Simulation summary

crystal  symmetry  system  theory  result
monoclinic Ge2Se5  C2  -  r²SCAN+rVV10  calculated minimum vertical gap between the valence and conduction bands 1.26 eV
PdCuC  P3  -  r2SCAN meta-GGA  net magnetization 0.00 μ_B/atom
monoclinic RuWO6  P2  -  r²SCAN+rVV10  net magnetization 0.00 μ_B/atom
Sr2InAlO5  P21/c  -  r2SCAN meta-GGA  mean atomic volume 14.0 Å3/atom
Nb3Al3C  Fd-3m  -  r2SCAN meta-GGA  net magnetization 0.00 μ_B/atom
rhombohedral Ba3Y2P4  R3  -  r2SCAN meta-GGA  calculated energy gap 1.34 eV
tetragonal In2AlN2  I-4m2  -  r2SCAN meta-GGA  mean atomic volume 15.2 Å3/atom
Li2FeO3  C2/c  -  r²SCAN+U  maximum on-site magnetic moment 3.41 Bohr magnetons; μ0M 0.00 T; energetic preference for ferromagnetism over the lowest-lying alternative ordering -15 meV per magnetic atom
orthorhombic NiAlO2  C222  -  r²SCAN+U  mean atomic volume 12.2 Å3/atom
rhombohedral Mg7NiMn6O14  R-3  double counting: following, bands: pbesol, kelvin: 600  PBEsol+DMFT at 600 K  magnetic-ion character at the poorer band edge in DMFT, set to 0 if gapless or if a wide band determines the gap 0.00 %
triclinic Ti2CrSn4  P-1  -  r2SCAN meta-GGA  density 6.90 g/cm³; formation energy with respect to competing phases 69 meV per atom; electronic density of states at the Fermi level N(EF) 0.56 per eV per atom
triclinic Ni3Pd5Se2  P1  -  r2SCAN meta-GGA  mean atomic volume 14.2 Å3/atom
triclinic BiSc2Se5  P-1  -  r²SCAN+rVV10  density 5.54 g/cm³; formation energy with respect to competing phases 46 meV per atom; E_coh 4.39 eV atom⁻¹
MgBeSe2  P3m1  -  r²SCAN+rVV10  net magnetization 0.00 μ_B/atom
LaAuRuO4  Pmc21  -  r2SCAN meta-GGA  density 8.50 g/cm³; formation energy with respect to competing phases 45 meV per atom; E_coh 5.48 eV atom⁻¹; electronic density of states at the Fermi level N(EF) 0.05 per eV per atom
rhombohedral Ti2VMoB8  R3m  -  r2SCAN meta-GGA  compression modulus 276 GPa